Within MS-B86bl, CsK$_{4}$CuO$_{2}$S [P4/mmm, tetragonal] is found to have a volume of 30.4 Å³/atom.
Na$_{4}$BaBi$_{2}$ [R$\bar{3}$m, rhombohedral] was studied in vdW-DF-cx, where its volume equals 33.1 Å³/atom.